Crystal, Symmetry, Functional, Result
hexagonal CrTa₃S₆, "P6₃22, hexagonal", r²SCAN, Cr 3d orbital occupancy per atom 4.8; E_F-referenced center of mass of the occupied Cr 3d partial DOS -3.18 eV; Ta 5d orbital occupancy per atom 4.0; S 3p orbital occupancy per atom 4.5; E_F-referenced center of mass of the occupied S 3p partial DOS -4.67 eV
tetragonal LaPd₂Al₉, "I4₁/amd, tetragonal", r²SCAN, La 5d orbital occupancy per atom 2.3; E_F-referenced center of mass of the occupied La 5d partial DOS -2.71 eV; La 4f orbital occupancy per atom 0.2; E_F-referenced center of mass of the occupied La 4f partial DOS -1.25 eV; Pd 4d orbital occupancy per atom 9.3; E_F-referenced center of mass of the occupied Pd 4d partial DOS -4.71 eV
Y8GeSi3Se4, R-3m, r²SCAN, Si 3p orbital occupancy per atom 3.3; E_F-referenced center of mass of the occupied Si 3p partial DOS -1.32 eV; Se 4p orbital occupancy per atom 4.7; E_F-referenced center of mass of the occupied Se 4p partial DOS -3.95 eV
ScHfNi2, Amm2, r²SCAN, Sc 3d orbital occupancy per atom 1.9; E_F-referenced center of mass of the occupied Sc 3d partial DOS -2.12 eV; Hf 5d orbital occupancy per atom 3.2; E_F-referenced center of mass of the occupied Hf 5d partial DOS -2.40 eV; Ni 3d orbital occupancy per atom 8.8; E_F-referenced center of mass of the occupied Ni 3d partial DOS -2.26 eV
monoclinic LiTlSnS₂, "C2/m, monoclinic", r²SCAN+rVV10, S 3p orbital occupancy per atom 4.8; occupied S 3p band center relative to the valence band maximum -2.77 eV
triclinic K₃Os(SO₂)(CN)₄·H₂O, "P-1, triclinic", r²SCAN+rVV10, O 2p orbital occupancy per atom 4.9; occupied O 2p band center relative to the valence band maximum -3.86 eV; N 2p orbital occupancy per atom 3.7; occupied N 2p band center relative to the valence band maximum -3.24 eV; H 1s orbital occupancy per atom 0.4; occupied H 1s band center relative to the valence band maximum -7.64 eV
orthorhombic Cr₂MnRu, "Pmmm, orthorhombic", r²SCAN, Cr 3d orbital occupancy per atom 5.0; E_F-referenced center of mass of the occupied Cr 3d partial DOS -2.45 eV; Mn 3d orbital occupancy per atom 5.6; E_F-referenced center of mass of the occupied Mn 3d partial DOS -2.96 eV; Ru 4d orbital occupancy per atom 7.5; E_F-referenced center of mass of the occupied Ru 4d partial DOS -2.68 eV
monoclinic CsVO(SO₄)₂, "P2₁/c, monoclinic", r²SCAN, O 2p orbital occupancy per atom 4.8; occupied O 2p band center relative to the valence band maximum -2.80 eV
orthorhombic BaAuGe₂, "Cmcm, orthorhombic", r²SCAN, Ba 5p orbital occupancy per atom 6.0; E_F-referenced center of mass of the occupied Ba 5p partial DOS -13.50 eV; Au 5d orbital occupancy per atom 9.6; E_F-referenced center of mass of the occupied Au 5d partial DOS -5.11 eV; Ge 4s orbital occupancy per atom 1.6; E_F-referenced center of mass of the occupied Ge 4s partial DOS -8.26 eV
LiLaBiH, P4/nmm, r²SCAN, La 5d orbital occupancy per atom 1.9; La 4f orbital occupancy per atom 0.2; occupied La 4f band center relative to the valence band maximum -2.01 eV; Bi 6s orbital occupancy per atom 1.6; occupied Bi 6s band center relative to the valence band maximum -10.75 eV; Bi 6p orbital occupancy per atom 4.1
orthorhombic SnTeSe, "Pmn2₁, orthorhombic", r²SCAN+rVV10, Sn 5s orbital occupancy per atom 1.3; E_F-referenced center of mass of the occupied Sn 5s partial DOS -7.67 eV; Sn 5p orbital occupancy per atom 2.2; Te 5s orbital occupancy per atom 1.8; E_F-referenced center of mass of the occupied Te 5s partial DOS -10.77 eV; Te 5p orbital occupancy per atom 4.2
tetragonal VAuGa, "P4/nmm, tetragonal", r²SCAN, V 3d orbital occupancy per atom 4.0; E_F-referenced center of mass of the occupied V 3d partial DOS -1.40 eV; Au 5d orbital occupancy per atom 9.6; E_F-referenced center of mass of the occupied Au 5d partial DOS -4.90 eV; Ga 4s orbital occupancy per atom 1.2; E_F-referenced center of mass of the occupied Ga 4s partial DOS -7.19 eV
CaNpRh5P2, P4/mmm, r²SCAN, P 3p orbital occupancy per atom 3.6; E_F-referenced center of mass of the occupied P 3p partial DOS -5.04 eV
cubic SrPdAg₄, "F-43m, cubic", r²SCAN, Pd 4d orbital occupancy per atom 9.7; E_F-referenced center of mass of the occupied Pd 4d partial DOS -1.80 eV; Ag 4d orbital occupancy per atom 9.9; E_F-referenced center of mass of the occupied Ag 4d partial DOS -4.96 eV
tetragonal ScPd₁₄In, "P4/mmm, tetragonal", r²SCAN, Sc 3d orbital occupancy per atom 1.6; E_F-referenced center of mass of the occupied Sc 3d partial DOS -2.77 eV; Pd 4d orbital occupancy per atom 9.3; E_F-referenced center of mass of the occupied Pd 4d partial DOS -2.52 eV; In 5s orbital occupancy per atom 1.1; E_F-referenced center of mass of the occupied In 5s partial DOS -6.53 eV
monoclinic Rb₂VS₃, "C2/m, monoclinic", r²SCAN+rVV10, Rb 4p orbital occupancy per atom 6.0; occupied Rb 4p band center relative to the valence band maximum -11.15 eV; V 3d orbital occupancy per atom 3.8; occupied V 3d band center relative to the valence band maximum -2.71 eV; S 3p orbital occupancy per atom 4.8; occupied S 3p band center relative to the valence band maximum -2.81 eV
trigonal Rh₃In₂Sn, "P-3m1, trigonal", r²SCAN, Rh 4d orbital occupancy per atom 8.5; E_F-referenced center of mass of the occupied Rh 4d partial DOS -2.72 eV; In 5s orbital occupancy per atom 1.0; E_F-referenced center of mass of the occupied In 5s partial DOS -7.19 eV; In 5p orbital occupancy per atom 2.0; E_F-referenced center of mass of the occupied In 5p partial DOS -4.47 eV
BaSn(BO3)2, R-3, r²SCAN, B 2p orbital occupancy per atom 1.0; occupied B 2p band center relative to the valence band maximum -4.07 eV; O 2p orbital occupancy per atom 5.0; occupied O 2p band center relative to the valence band maximum -2.43 eV
tetragonal Pd₄AgAu₅, "P4/mmm, tetragonal", r²SCAN, Pd 4d orbital occupancy per atom 9.4; E_F-referenced center of mass of the occupied Pd 4d partial DOS -2.03 eV; Ag 4d orbital occupancy per atom 9.8; E_F-referenced center of mass of the occupied Ag 4d partial DOS -4.46 eV; Au 5d orbital occupancy per atom 9.8; E_F-referenced center of mass of the occupied Au 5d partial DOS -3.79 eV
monoclinic TaPdAu₂, "P2₁/m, monoclinic", r²SCAN, Ta 5d orbital occupancy per atom 3.9; E_F-referenced center of mass of the occupied Ta 5d partial DOS -2.76 eV; Pd 4d orbital occupancy per atom 9.2; E_F-referenced center of mass of the occupied Pd 4d partial DOS -3.35 eV; Au 5d orbital occupancy per atom 9.6; E_F-referenced center of mass of the occupied Au 5d partial DOS -4.93 eV
orthorhombic TiNbB₃, "Cmcm, orthorhombic", r²SCAN, Ti 3d orbital occupancy per atom 2.8; E_F-referenced center of mass of the occupied Ti 3d partial DOS -3.14 eV; Nb 4d orbital occupancy per atom 4.1; E_F-referenced center of mass of the occupied Nb 4d partial DOS -3.19 eV; B 2p orbital occupancy per atom 2.5; E_F-referenced center of mass of the occupied B 2p partial DOS -4.96 eV
rhombohedral La₃NiRh₈, "R-3m, rhombohedral", r²SCAN, Rh 4d orbital occupancy per atom 8.2; E_F-referenced center of mass of the occupied Rh 4d partial DOS -2.41 eV
tetragonal Y₂FeIn, "P4/mmm, tetragonal", r²SCAN, Y 4d orbital occupancy per atom 2.2; E_F-referenced center of mass of the occupied Y 4d partial DOS -1.67 eV; Fe 3d orbital occupancy per atom 6.7; E_F-referenced center of mass of the occupied Fe 3d partial DOS -2.22 eV; In 5s orbital occupancy per atom 1.2; E_F-referenced center of mass of the occupied In 5s partial DOS -5.70 eV
orthorhombic Pt₂Cu₃Au₃, "Immm, orthorhombic", r²SCAN, Pt 5d orbital occupancy per atom 9.1; E_F-referenced center of mass of the occupied Pt 5d partial DOS -2.89 eV; Cu 3d orbital occupancy per atom 9.8; E_F-referenced center of mass of the occupied Cu 3d partial DOS -2.38 eV; Au 5d orbital occupancy per atom 9.7; E_F-referenced center of mass of the occupied Au 5d partial DOS -4.67 eV